DFT results

At the r2SCAN meta-GGA level, RbCsAu4As2 in F222 shows an energy at which optical absorption first reaches 10 per micrometre of 1.514 eV, a real refractive index (193 nm) of 1.418 and an extinction coefficient κ (λ = 193 nm) of 1.104.
According to r2SCAN meta-GGA, Al2BAs3 in I-4m2, tetragonal has a unit-cell edge length a of 3.776 Å and a c-axis lattice parameter of 16.59 Å.
According to DFT (PBEsol), the (10-11) Mg4Au2Sn surface in R-3m, rhombohedral (11.9 Å thick layer) has a DOS within ~0.2 eV of E_F of 0.360 states/eV per atom.
According to HSEsol, the (11-20) Ru2CoCu surface in P-6m2, hexagonal (3.9 Å thick layer) has a net magnetic moment μ of 1.21 Bohr magnetons per atom.
According to DFT (PBEsol), a (100) film of Ta4W (about 7 Å thick ({210} on the underlying cubic axes)) has a DOS within ~0.2 eV of E_F of 0.969 states/eV per atom.
According to DFT (PBEsol), BaMnWO6 in P312, trigonal has a hole effective mass m_h* harmonically averaged over directions of 1.713 m₀, a Hill shear modulus of 40.93 GPa, a Hill-averaged Young's modulus of 108.3 GPa, a C11 of 210.2 GPa, a C12 of 100.5 GPa and a C13 of 60.02 GPa.
According to PET-OMat-S (machine-learned potential), Al3Ga5C6 in Pm has an isotropic aggregate V_S of 4.459 km/s and an elastic-constant Debye temperature T_D of 637.2 K.
According to PET-OMAD-S (machine-learned potential), a neutral Ag interstitial in BaAg12 in C2/m (26-atom cell, Ba-rich) has a defect formation energy of 1.23 eV.
At the optB88-vdW level, neutral antisite P on the Pd sublattice (P_Pd) (site 2 of 2) in CaPd2P2 in P2/m, monoclinic (30-site supercell) shows a DOS within ~0.4 eV of E_F of 0.354 states/eV per atom.
According to r2SCAN meta-GGA, the (111) Ti6CSb2 surface in Fm-3m, cubic (14.3 Å thick layer) has a DOS within ~0.2 eV of E_F of 0.951 states/eV per atom.
At the r2SCAN meta-GGA level, a neutral missing Lu atom (v_Lu) in LuAuAl in P31m, trigonal (27-atom supercell, elemental reference states) shows a defect formation energy of 3.32 eV.
At the rVV10 level, substitutional Te on the Se site (Te_Se) (6-fold site) in Bi8Se3 in C2/m, monoclinic (sublattice concentration 1/9) shows an energy of substitution of 0.39 eV.
According to r2SCAN+SOC, TaW3SSe7 in P3m1, trigonal has a DOS within ~0.4 eV of E_F of 0.193 states/eV per atom.
At the PET-OMat-S+D3(BJ) (machine-learned potential) level, a neutral missing Se atom (v_Se) (next to 4 Zn) in ordered Hg0.25Zn0.75S0.75Se0.25 in R3m, rhombohedral (48-atom supercell, elemental reference states) shows a defect formation energy of 3.47 eV.
According to r2SCAN+SOC, the (110) Ti4Mo3 surface in C2/m, monoclinic (8.0 Å thick layer) has a DOS within ~0.2 eV of E_F of 1.161 states/eV per atom.
At the r2SCAN meta-GGA level, the (010) surface of Cs2TiF4Cl2 in C2/m (6.9 Å film) (remark: doubtful: it includes the strain energy of another functional's geometry) shows a surface energy per unit area of 0.13 J m⁻².
At the PET-OMat-S (machine-learned potential) level, As substituting for Fe in B2 CoFe in Pm-3m (1 in 16) shows an energy of substitution of 0.02 eV.
According to SevenNet-0 (machine-learned potential), Ag2SiTe3 in Cmc21 has an atomic volume of 31.3 Å³/atom.
According to MS-B86bl, neutral antisite Al on the Sc sublattice (Al_Sc) (site 1 of 4) in ordered Sc0.625Al0.375N in P4mm, tetragonal (32-site supercell) has a calculated largest spacing between adjacent energy levels near the Fermi level of 0.756 eV and a calculated highest occupied to lowest unoccupied eigenvalue gap of 0.756 eV.
At the r2SCAN+D3(BJ) level, the (11-20) Ba2AuP surface in R-3m, rhombohedral (13.9 Å thick layer) shows a calculated smallest direct gap of 0.765 eV.
At the MS1 level, Na3Sr3La3OF17 in P1 shows a maximum local spin moment of 0.731 μB.
At the DFT (PBEsol) level, substitutional Pb on the Al site (Pb_Al) (3-fold site) in Hf2Al2Si2C5 in R3m, rhombohedral (sublattice concentration 1/8) shows a DOS within ~0.4 eV of E_F of 0.222 states/eV per atom.
At the r2SCAN meta-GGA level, substitutional Cd on the Pd site (Cd_Pd) in SrPd2GeP in I4mm, tetragonal (sublattice concentration 1/10) shows a unit-cell edge length a of 4.328 Å, a c-axis lattice parameter of 10.16 Å, a ⟨d⟩ from the doped site to its 4 NNs of 2.664 Å and a relative change in volume per atom of 1.732 %.
At the HSE06 hybrid DFT level, the (10-10) Sc6PtTe2 surface in P-62m, hexagonal (6.7 Å thick layer) (remark: doubtful: it includes the strain energy of another functional's geometry) shows a surface energy per unit area of 0.81 J m⁻².
According to DFT (PBEsol), a neutral missing La atom (v_La) (12-fold site) in La2Pt3Zn2 in P2_1/m, monoclinic (28-site supercell) has a mean outward NN displacement Δr around the defect of -0.117 Å and a largest host-atom relaxation distance of 0.289 Å.
At the DFT (PBEsol) level, a slab cut parallel to the (100) plane of InBiS2 (approximately 12 Å thick, indexed in the ordered unit cell, with Te on the outermost S sites) (remark: doubtful) shows a vacuum work function of 4.31 eV.
According to DFT-LDA, MnP-type RhGe has a DOS within ~0.2 eV of E_F of 0.449 states/eV per atom.
According to AM05, a slab cut parallel to the (100) plane of SrMg2PtGa (around 9 Å in thickness) has a vacuum work function of 2.79 eV.
At the DFT-LDA level, neutral interstitial Zn (Zn_i) in ordered Mg0.25Zn0.75S0.5Se0.5 in P3m1, trigonal (64-site supercell) shows a total magnetization of the cell of 0.000 μB and a maximum local spin moment of 0.000 μB.
According to DFT-LDA, CaAg2Se2 in P-3m1 has an electron band mass of 0.06 m₀.
At the PBEsol+U level, Ca2CuO3 in Immm shows a DOS within ~0.2 eV of E_F of 0.117 states/eV per atom.
At the HSE12s level, a freestanding sheet of SnTeS4 in P2/m, monoclinic (layer count 4) shows a calculated band gap of 1.28 eV.